La2Ir in P-3m1 | WC | density of states within about 0.2 eV of the Fermi level 0.760 states/eV per atom | mean Fermi velocity 4.012 10⁵ m/s
HfZr12Al3 in P4/mmm, neutral Zr vacancy (site 5 of 5), 32-atom cell | HSE | density of states within about 0.4 eV of the Fermi level 0.828 states/eV per atom